LaY2In (P4/mmm) | WC | density of states within about 0.2 eV of the Fermi level: 1.080 states/eV per atom | mean Fermi velocity: 2.763 10⁵ m/s
SnGaIr2Sr2 (P4mm, #99) | WC | density of states within about 0.2 eV of the Fermi level: 0.549 states/eV per atom
GaTa2C MAX phase (P6_3/mmc, #194), biaxial ε_∥ = +1.2%, (0001) plane | PBEsol | density of states within about 0.2 eV of the Fermi level: 0.397 states/eV per atom | energy relative to the unstrained cell: 3.824 meV/atom | mean in-plane stress, positive in tension: 3.617 GPa
NiTi3N (Cmcm, #63) | PBEsol | density of states within about 0.2 eV of the Fermi level: 0.603 states/eV per atom | shear modulus (Hill average): 100.4 GPa | Young's modulus (Hill average): 256.8 GPa | Poisson's ratio (Hill average): 0.279 | longitudinal speed of sound in a polycrystal: 7.526 km/s | transverse speed of sound in a polycrystal: 4.166 km/s
CoAgB (P4/nmm, #129) | r²SCAN | density of states within about 0.2 eV of the Fermi level: 0.357 states/eV per atom | Drude plasma energy (mean over directions): 4.461 eV | Drude plasma energy (in the basal plane): 4.683 eV | Drude plasma energy (along c): 3.980 eV | resistivity times mean free path, ρλ (mean over directions): 13.57 10⁻¹⁶ Ω m² | resistivity times mean free path, ρλ (in the basal plane): 12.66 10⁻¹⁶ Ω m²
PdPtHfAl (F-43m, #216) | PBEsol | density of states within about 0.2 eV of the Fermi level: 0.542 states/eV per atom | mean Fermi velocity: 5.027 10⁵ m/s | Drude plasma energy (mean over directions): 4.888 eV | resistivity times mean free path, ρλ (mean over directions): 11.28 10⁻¹⁶ Ω m²
Heusler MnCo2Sb (Fm-3m, #225), 1.5 GPa | HSE06 | density of states within about 0.2 eV of the Fermi level: 0.184 states/eV per atom | spin polarisation near the Fermi level: 56.85 % | largest spin moment on one atom: 3.857 μB
HfCo3 (Pm-3m), on the lattice of HfIr3 | HSE06 | density of states within about 0.2 eV of the Fermi level: 0.330 states/eV per atom | spin polarisation near the Fermi level: 99.96 % | largest spin moment on one atom: 1.863 μB